Calculated properties

r²SCAN, from the optical spectrum run on Nb2B3 in Cmcm, #63 finished: plasma energy of the free electrons = 5.66 eV